At the r2SCAN meta-GGA level, sulfur incorporated on the tellurium sublattice in RuZr$_{6}$Te$_{2}$ in P31m, #157 (1-in-6 replacement) shows a density of states within about 0.4 eV of the Fermi energy of 0.726 states/eV per atom.

At the TM level, a RhIr$_{2}$(0001) slab in P-3m1, #164 (thickness t = 13.2 Å) shows a density of states within about 0.2 eV of the Fermi energy of 1.264 states/eV per atom.

At the r2SCAN meta-GGA level, Pb$_{3}$SeTe$_{2}$ in Pmmn, #59 shows a theoretical direct gap E$_{g}$,dir of 0.873 eV.

At the r2SCAN meta-GGA level, Ni$_{5}$Ti$_{3}$ in P4/mmm, #123 shows a formation energy per atom of -0.4 eV atom⁻¹.